{"compound": "Mo", "space_group": "Im-3m", "system": "ordered alloy with Sb on 1 of 16 Mo sites, neutral Mo15Sb cell of symmetry Pm-3m, in tension along [100], other stresses relaxed", "method": "DFT-r2SCAN", "interatomic distance for the most elongated Mo–Mo neighbor pair under 12.5% tensile strain [angstrom]": 3.706, "interatomic distance for the most elongated Mo–Mo neighbor pair under 13.7% tensile strain [angstrom]": 3.759, "interatomic distance for the most elongated Mo–Mo neighbor pair under 15% tensile strain [angstrom]": 3.817, "interatomic distance for the most elongated Mo–Mo neighbor pair under 17.5% tensile strain [angstrom]": 3.898}
{"compound": "beta-Ga₂O₃", "space_group": "#12", "system": "substitutional Ag on the Ga site (Ag(Ga)), q = +1, S = 1/2, 6-fold coordinated Ga site with a mean O–Ga distance of 2.00 Å, approximate C1 symmetry", "method": "DFT-HSE06", "N↑ − N↓ summed over all Ag atoms [electrons]": 0.30, "N↑ − N↓ summed over all Ga atoms [electrons]": 0.00, "N↑ − N↓ summed over all O atoms [electrons]": 0.70}
{"compound": "Ni3Si", "space_group": "Pm-3m", "system": "Re on Si's site", "method": "PBEsol on r2SCAN geometries", "remark": "not checked against measurements", "Re impurity formation energy, referenced to bulk Re and bulk Si [eV]": 2.46}
{"compound": "gaseous HfCl2(NEtMe)", "system": "name: dichloro(ethylmethylamido)hafnium", "method": "G0W0@ωB97X-D3(BJ)//ωB97X-D3(BJ)", "remark": "not checked against measurements", "binding energy of the occupied level numbered 1 from the HOMO, degenerate sets counted once [eV]": 7.0, "binding energy of the occupied level numbered 2 from the HOMO, degenerate sets counted once [eV]": 9.2, "binding energy of the occupied level numbered 3 from the HOMO, degenerate sets counted once [eV]": 11.5, "binding energy of the occupied level numbered 4 from the HOMO, degenerate sets counted once [eV]": 11.7, "binding energy of the occupied level numbered 5 from the HOMO, degenerate sets counted once [eV]": 11.9, "binding energy of the occupied level numbered 6 from the HOMO, degenerate sets counted once [eV]": 12.3}